First-principles data

At the HSE06 (relaxed in HSE06) level, substitutional F at the O site in a-InGaZnO with In:Ga:Zn = 1:4:1 (at the position of a host O atom formerly bound to Ga (1.83 Å), Ga (1.92 Å) and Ga (2.15 Å)) (remark: a learned potential made the glass; not checked against measurements; one site in one model) shows a (1+/1-) defect level below the bottom of the conduction band of -0.35 eV. According to ωB97M-V/SMD//B3LYP-D4, H3O⁺-assisted hydrolysis of Si(OH)F2–OSiH3 (a cluster mimicking SiO2) at the Si–O bond in water (3 additional explicit water molecules, 1 M etchant, associative mechanism) (remark: this method missed its lab check; probably too high, as the hydronium must stay beside the bond) has a Gibbs free energy of association of the separated reactants into the reactant complex at 25 °C of 36.1 kJ/mol, a relative Gibbs energy of TS1 (Si-O formation, 25 °C, separated reactants taken as zero) of 57.5 kJ/mol, a ΔG of the first intermediate (adduct) vs. separated reactants at 25 °C of 51.3 kJ/mol, a ΔG(separated reactants → TS2) at 25 °C (H transfer) of 73.8 kJ/mol, a Gibbs free energy of the second intermediate (adduct) relative to the separated reactants at 25 °C of 70.8 kJ/mol and a Gibbs energy of the third reaction intermediate (adduct) minus the summed Gibbs energies of the individual reactants at 25 °C of 68.2 kJ/mol. At the LAK on r2SCAN geometries level, beta-Ga2O3 (C2/m) containing 1.6×10²¹ silicon atoms per cubic centimeter in place of 4.17% of its gallium atoms (ordered array of neutral impurities, 4 nearest-neighbor O, pure host's r2SCAN lattice, local symmetry C_s, spin-orbit coupling neglected) (remark: not checked against measurements) shows an E_v(doped) − E_v(undoped) for the lowest sublevel of the split edge of -0.228 eV, a spectral weight of the lowest sublevel of the split valence band edge of 8 %, a dopant-induced energy shift of the second-lowest-lying state split from the valence-band edge of -0.055 eV, a spectral weight in the next-to-lowest level arising from valence band edge splitting of 36 %, a shift on doping of the third-lowest level into which the valence band edge splits of -0.005 eV and a spectral weight of the third-lowest level into which the valence band edge splits of 49 %. According to r2SCAN+rVV10, polar orthorhombic (Pca21) Hf0.5Zr0.5O2 with Ti on 6.25% of the cation sites ((111) film at 0% biaxial strain, one quasi-random Hf15Zr15Ti2O64 cell) has an average volume per cation of 33.20 Å³, a mean polar displacement of the anions from their fluorite sites of 0.283 Å and a mean in-plane stress (tensile positive) of -0.2 GPa. According to r2SCAN ΔSCF on r2SCAN+rVV10 geometries, a C atom (in C6H19HfN4; bonded to 3 H and C; one of 2 alike) of the adsorbed product of the step O-Hf(NEtMe)3* + N2H4 → O-Hf(NEtMe)2(NHNH2)* + HNEtMe (earlier: Hf(NEtMe)4 binds at O-H and loses NEtMe as HNEtMe) on silanol-terminated SiO2 (α-cristobalite, (101) face) with 4.9 single ≡Si–OH sites per nm² (coverage 0.61 × 10¹⁴ cm⁻²) (remark: not checked against measurements; the product may have lower forms) has a shift in C 1s binding energy from that of C bonded to 3 H and another C in tetrakis(ethylmethylamino)hafnium vapour of -0.17 eV, an initial-state part of the C 1s shift (relative to C bonded to 3 H and C in gaseous Hf(NEtMe)4) of 0.43 eV and a final-state (screening) part of the C 1s shift (relative to C bonded to 3 H and C in gaseous Hf(NEtMe)4) of -0.60 eV. At the r²SCAN level, the Σ37 (743)[-111] symmetric tilt grain boundary in CsCl-type RhAl (remark: may depend on the cell's size) shows a shortest Al–Al interatomic distance of 2.62 Å, a minimum Al-Rh distance of 2.42 Å and a shortest Rh–Rh interatomic distance of 2.67 Å. At the HSE06 level, N on O's site in amorphous In-Ga oxide (In:Ga = 3:1) (at an O site originally bonded to Ga at 1.95 Å, In at 2.14 Å, In at 2.26 Å, In at 2.45 Å) (remark: a learned potential made the glass; not checked against measurements, and a related check on crystals missed; the RPA puts such levels lower in energy; one site in one model) shows a (1+/1-) defect level below the bottom of the conduction band of 0.65 eV. At the DD-PBE0 on HSE06 geometries level, a complex of fluorine in an interstitial position and a vacancy (F_i–Vac_Si) in Si (charge -1, spin 1, about C3v symmetry, nucleus: Si with 4 Si at 2.36 to 2.37 Å, 2.36 Å from the atom with the most spin, mean of 6 alike) (remark: rough, as it's sensitive to the k-mesh; the isotropic part lacks core polarization) shows a Fermi-contact hyperfine coupling a for silicon-29 of -4.41 MHz and a ²⁹Si anisotropic hyperfine parameter b (with A∥ = a + 2b) of -1.71 MHz. According to HSE06 on r2SCAN geometries, GaAs (F-43m) with B on 6.25% of the Ga sites (1.4×10²¹ cm⁻³) (periodic array of neutral dopants, at the undoped r2SCAN lattice, no spin-orbit coupling) (remark: not checked against measurements) has a ΔE_VBM (doped minus undoped, host cores aligned) of 0.002 eV, a spectral weight P_Km(k) of the valence band edge state of 96 %, a B contribution to the valence band maximum of 1.0 %, an E_C(doped) − E_C(undoped) with the host cores aligned of -0.151 eV, an unfolded spectral weight of the conduction band minimum of 96 % and a proportion of the CBM wavefunction residing on B of 4.0 %. According to r2SCAN+rVV10, Sc-substituted wurtzite AlN (41.7% cation-site substitution) ((0001) layer under equibiaxial strain of -1%, one Al28Sc20N48 special quasi-random cell, domain-wall-free polarity inversion through the h-BN-like layered structure) (remark: this method missed its lab check; real films switch at far lower fields) has an ideal coercive field from the steepest point of the switching energy profile, forward of 22.1 MV/cm and an E_c,int from the path's maximum slope, backward direction of 22.3 MV/cm. At the harmonic transition-state theory on rev-vdW-DF2 level, the reaction Al(C2H5)2(acac)* → Al(C2H5)2* + acac* on Al-terminated θ-CuAl2(001) (acac: acetylacetonate) (remark: this method missed its lab check on barriers; the surface itself rearranges; DFT didn't follow the whole path) shows a log10(k_1/s⁻¹), forward step, T = 200 °C of 2.9, a log10(k_1/s⁻¹), forward step, T = 300 °C of 4.8, a log10(k_1/s⁻¹), forward step, T = 400 °C of 6.1, a log10 of the site-normalized backward rate constant in s⁻¹ at unit coverages, 300 °C of 8.3 and a reactive sticking coefficient at 300 °C (log10) of 0.0. At the HSE06 level, an O vacancy near the interface of amorphous Al2O3 on amorphous InGa3Zn2O8 (0.4 Å into the amorphous Al2O3 from interface 2, at a site bonded to 2 Al + 1 Ga + 1 In) (remark: one site in one model; one charge is only metastable; includes a wider rearrangement of the stack; not converged with the cell's size; a lower structure may be missing; this method missed its lab check) shows an E(+2/+1) − E_V, with E_V of amorphous InGa3Zn2O8 of 4.52 eV, a trap level (+2/+1) below E_C of a-InGa3Zn2O8 of -1.66 eV, an E(+2/+1) − E_V, with E_V of amorphous Al2O3 of 4.15 eV and a trap level (+2/+1) below E_C of a-Al2O3 of 1.28 eV. According to harmonic transition-state theory on r2SCAN+rVV10//rev-vdW-DF2, SiH3 transfer from adsorbed cyclo[CH(SiH3)CHCHCHCH] to the Si-terminated C49-TiSi2(021) surface (axes a < c < b) to leave adsorbed Cp (remark: the same calculation in rev-vdW-DF2 missed its lab check on barriers; the barrier may be too low, as DFT didn't follow the whole path) has a log10(k_1/s⁻¹), forward step, T = 200 °C of 1.5, a log10(k_1/s⁻¹), forward step, T = 300 °C of 3.7, a log10(k_1/s⁻¹), forward step, T = 400 °C of 5.2, a log10 of the site-normalized backward rate constant in s⁻¹ at unit coverages, 300 °C of 2.6 and a reactive sticking coefficient at 300 °C (log10) of -0.1. According to r2SCAN with semicore states, an O atom (bonded to 1 In and 2 Ga at 1.81 to 2.11 Å) in amorphous In-Ga-Zn oxide (In:Ga:Zn = 3:1:1) (defect-free, quenched sample 3) (remark: such values missed their lab check; a learned potential made the glass) has a ¹⁷O QCC (C_Q) of 4.91 MHz. At the a collision-limit estimate on ωB97M-V//PBE0-D3(BJ) level, the gas-phase reaction La(acac)3 → La(acac)2 + acac (acac: acetylacetonato) (remark: not checked against measurements) shows a log10(k∞,max/s⁻¹) at 200 °C of -34.7, a log10(k∞,max/s⁻¹) at 300 °C of -25.0 and a log10(k∞,max/s⁻¹) at 400 °C of -18.2. At the one-shot HSE06 on r2SCAN+rVV10 orbitals and geometries level, a free-standing (110) slab of tetragonal (P42/nmc) HfO2 with 6 cation layers (1×2 slab supercell, both faces clean, symmetry constraints on, (hkl) in the 3.6 × 3.6 × 5.2 Å setting) (remark: not checked against measurements) shows a bulk energy difference ΔE, parent phase minus monoclinic (P21/c) phase of 155.5 meV per cation. According to r²SCAN, an In atom (bonded to 6 O; 3.87 Å from the defect) at an O vacancy (charge 0; the missing O was bonded to 1 In, 1 Ga and 2 Zn; nearest metals In at 1.5 Å, Ga at 1.8 Å, Zn at 2.2 Å, Zn at 2.7 Å and Ga at 3.5 Å) in a-InGaZnO4 model prepared by cooling at 3 K/ps (remark: not checked against measurements; a learned potential made the glass; includes a lasting rearrangement of the glass; with the core hole its sign may differ) has an In 1s BE shift (initial state only) vs. mean In BE of the defect-free film of 0.01 eV and a ΔE_B(In 1s, initial state) with respect to the same site in the defect-free cell of 0.03 eV. According to HSE06 ΔSCF, an O atom (bonded to 2 Si at 1.61 to 1.67 Å with an angle of 118°; 1.7 Å from the defect's centre; 3.0 Å into the amorphous SiO2 from the interface at the Si face (0001) of 4H-SiC) at a Si dangling bond (backed by three O) (charge 0; spin moment 1 μB; 4.6 Å into the amorphous SiO2 from the interface at the Si face (0001) of 4H-SiC) in a stack of SiO2 on polar 4H-SiC surfaces (remark: atoms' shifts narrowly missed their lab check; one small model of the interface; the mean of any spin-split line) has an O 1s binding energy shift relative to the average inside the defect-free amorphous SiO2 of -0.31 eV. According to DD-RSH-CAM, a substitutional sulfur impurity at the nitrogen site (S_N) in ordered Ga0.125Al0.875N (Cm) (alloy with ordered site occupancy, 4b crystallographic site with 4 adjacent aluminum atoms, 1.89 Å away on average) (remark: a lower state may be missing; this method missed its lab check) has a highest stable charge state of 1 e and a q_min (lowest stable charge state) of 0.00 e. At the r²SCAN level, an In atom (bonded to 6 O; 2.94 Å from the defect) at an O vacancy holding two H (charge +2; as one H on metal and a hydroxyl; the missing O was bonded to 2 In, 1 Ga and 1 Zn; nearest metals Ga at 1.9 Å, Zn at 2.4 Å, In at 2.7 Å, In at 3.0 Å and In at 3.7 Å) in amorphous phase of In-Ga-Zn-O with 3:2:1 cation stoichiometry (remark: such values missed their lab check, which had only other elements; a learned potential made the glass) shows a ¹¹⁵In NQCC (C_Q) of 173 MHz and an EFG asymmetry parameter η of 0.21. At the RPBE level, a substitutional manganese dopant (Mn_Au) in Au (remark: the same calculation in PBEsol missed its lab check) shows a trace of the relaxation volume tensor of -2.3 Å³, a rate of change of formation energy with (111) in-plane biaxial tensile strain of 10 meV/% and a dE_f/dε (uniaxial stress ∥ [100], tensile ε > 0) of 1 meV/%. According to RPBE, interstitial H at the Σ11 (113)[1-10] symmetric tilt grain boundary in L12 Al3Sc (A = 1.11 nm² per solute) (remark: not checked against measurements) has a Rice-Wang change in cleavage work per impurity atom (negative when embrittling), impurity left in place on cleavage of -0.30 eV. At the rev-vdW-DF2//r2SCAN+rVV10 level, the reaction Pb (adatom) + Si (top layer) → Pb (top layer) + Si (adatom) (an adatom's exchange into the top layer) on clean strained Si(001)-(2×1), ε_∥ = −3.0% (A = 2.22 nm² per surface cell) (remark: not checked against measurements; a structure isn't fully relaxed) shows an E_act of 1.37 eV and a reverse activation energy of 0.94 eV. According to optB88-vdW//rev-vdW-DF2, the reaction HCN* → CN* + H* on Hf/N-terminated HfN(100) (remark: the same calculation in rev-vdW-DF2 missed its lab check) has a TS energy vs. gas-phase reactant of -1.07 eV. At the LAK ΔSCF on r2SCAN geometries level, an O atom (neighbours Ga at 1.95 Å (which has 3 O), In at 2.23 Å (6 O), In at 2.23 Å (6 O), In at 2.37 Å (6 O); 2.6 Å from the defect) at an O vacancy (charge 0; the missing O was bonded to 1 In and 2 Ga; nearest metals Ga at 1.7 Å, Ga at 1.7 Å, In at 2.5 Å, In at 2.9 Å and Ga at 3.2 Å) in amorphous oxide of In and Ga in the atomic ratio 1:1 (remark: not checked against measurements; a learned potential made the glass) shows an O 1s core-level shift (CLS) from the mean O binding energy in the pristine film of -0.32 eV. At the r²SCAN level, B_C at the C core of the basal-plane 30° Shockley partial dislocation in SiC (P6_3mc) (4H polytype, Burgers vector 1/3⟨1-100⟩, line along ⟨11-20⟩, glide plane (0001), core structure: glide set, with its core atoms paired along the line, one defect per 12.3 Å of line) (remark: this method missed its lab check in Si) shows a defect–dislocation interaction energy, attraction counted as positive, Fermi energy 0.44 eV above the valence band edge of 1.37 eV and a defect–dislocation interaction energy, attraction counted as positive, Fermi energy 1.85 eV above the valence band edge of 0.89 eV. At the ωB97M-V//PBE0-D3(BJ) level, the gas-phase reaction Si(NMe2)3(OH) → Si(NMe2)3 + OH (remark: not checked against measurements) shows an enthalpy of bond dissociation at 298 K of 565.2 kJ/mol, a reaction Gibbs free energy at 298 K and 1 bar of 515 kJ/mol, a reaction Gibbs free energy at 500 K and 1 bar of 481 kJ/mol and a reaction Gibbs free energy at 700 K and 1 bar of 447 kJ/mol. According to rev-vdW-DF2//r2SCAN+rVV10, the reaction O-[C5H13O2Si]* + Hf(NMe2)4 → O-Hf(NMe2)3* + [C5H13O2Si]NMe2 (Hf(NMe2)4 = tetrakis(dimethylamido)hafnium) at a full inhibitor layer of trimethoxy(propyl)silane (bound by Si(nPr)(OMe)3 + H* → SiC5H13O2* + CH4O; 2.0 per nm²) on native oxide of tungsten, modeled as amorphous WO3 with 4.1 OH per nm² (A = 1.46 nm² per cell) (remark: not checked against measurements; from a constrained structure, not a true saddle; its electronic state is in doubt; one patch of a glass that a learned potential made) has a barrier height measured from the adsorbed state of 2.25 eV. At the r²SCAN level, a substitutional ruthenium impurity at the zirconium site (Ru_Zr) in monoclinic ZrO2 (charge -2, atom: Zr with 7 O at 1.97 to 2.29 Å, 3.9 Å from the defect) shows a Zr Bader charge q (ground state) of 2.61 e and a Δq_Bader(Zr) relative to the pristine bulk of -0.05 e. According to HSE06 ΔSCF on r2SCAN+rVV10 geometries, an O atom (bonded to O and Al of the surface) of adsorbed atomic O on amorphous Al2O3 with 7.2 F per nm² (coverage 0.90 per nm²) (remark: not checked against measurements; one small patch, and a learned potential made the glass; the surface is metastable, as it has a lower form; a bond of the surface opens; less sure, as electrons probably drifted into a level that the hole pulls down) has a XPS chemical shift of O 1s vs. O bonded to 2 H in H2O(g) of -1.00 eV. At the r2SCAN+rVV10 level, a (001) superlattice of anatase TiO2 and GeO2 (1 and 1 cation planes in turn, stress-free) (remark: not checked against measurements) shows an energy relative to 0.5 anatase TiO2 + 0.5 rutile GeO2 of 195.5 meV per formula unit. At the HSE06 level, the P21/c monoclinic phase of HfO2 with Ba dopants on 3.12% of cation sites and Nb co-dopants on 6.25% (fully relaxed Hf29Nb2BaO64 supercell, one special quasi-random structure) (remark: not checked against measurements) shows a mean optical dielectric constant of 4.36.